Computed values

[DFT-r2SCAN] MgZn3S2Se2 (C2): average nearest-neighbor distance around Mg (CN = 4) = 2.495 Å, average nearest-neighbor distance around Zn (CN = 4) = 2.401 Å